Calculated properties

According to HSE, 4H hexagonal silver(10-11) (t_film = 6.6 Å) (remark: doubtful: it includes the strain energy of another functional's geometry) has a surface energy of 0.84 J/m2. In experiments on Ag (Fm-3m), the mean surface energy is 1.1 J/m² (solid-vapour, at the melting point).
According to SOGGA, a Se dopant on a C site (Se(C)) (next to 4 Mo and 2 W) in ordered W0.5Mo0.5C (space group Imm2, No. 44) (1/16 substitution) (remark: doubtful: it includes the strain energy of another functional's geometry) has a substitution energy of 2.64 eV.